* MgMn₂Cl₆ (C2/m): DFT-LDA (remark: not the ground state; doubtful: it includes the strain energy of another functional's geometry) formation energy -1.50 eV/atom
* LaZnGa (P63mc): PET-MAD-S 1.6 (machine-learned potential) formation energy -0.64 eV/atom
* K₄Ge₄As₂SbP (Cm): r2SCAN meta-GGA calculated band gap 0.59 eV
* In₂Ga₂P₃Sb (Cm), +3% biaxial strain in (010), no Poisson relaxation: MACE-MPA-0 (machine-learned potential) energy relative to the unstrained cell 18.59 meV/atom, mean in-plane stress, positive in tension 3.579 GPa
* rhombohedral As, at 2 GPa: r²SCAN+D3(BJ) density of states within about 0.2 eV of the Fermi level 0.052 states/eV per atom
* W₂B₃ (Imm2), (100) plane strained biaxially by +0.5%: LAK calculated band gap 0.00 eV
* In₃GaP₄ (I4̄2m): BEEF-vdW elastic Debye temperature 315.9 K
* PtGe₄S₂Te₃ (Cm): HSE06 hybrid DFT density of states within about 0.2 eV of the Fermi level 0.304 states/eV per atom
* Pt3AgCu4 (Pmm2), -3% uniaxial strain along [010]: DFT (PBEsol) (remark: doubtful) energy relative to the unstrained cell 2.456 meV/atom
* C20H8S2 (P21/c), at 1.5 GPa: r²SCAN+D3(BJ) density 1.790 g/cm³, mean distance to the nearest neighbour 1.249 Å, shortest distance from H to its first shell of neighbours 1.080 Å, longest distance from H to its first shell of neighbours 1.084 Å, change in volume -7.914 %
* 3R-MoS2 (R3m), +2.25% shear strain between [11-20] and [0001]: rev-vdW-DF2 (remark: doubtful) mean electron effective mass 0.65 m_e; vs experimental value: MoS2 (P63/mmc): electron mass 0.85 m_e (approximate, electron-doped surface layer, density of order 1e13 cm-2, ARPES)
* Co₄SiGe (Pmn2₁): r2SCAN meta-GGA formation energy -0.18 eV/atom
* Ba₅As₂OSe (P4/mmm): HSE06 hybrid DFT formation energy -1.76 eV/atom
* PtAu₄Li₄ (I4/mmm): r2SCAN meta-GGA formation energy -0.54 eV/atom
* C₁₂H₁₀I₂ZnN₂O₄ (P1̄): vdW-DF-C09 (remark: doubtful: it includes the strain energy of another functional's geometry) formation energy -0.32 eV/atom
* Al4NP2As (Pm): r2SCAN meta-GGA (remark: doubtful: the gap is so narrow that the bands may be inverted) mean electron effective mass 0.19 m_e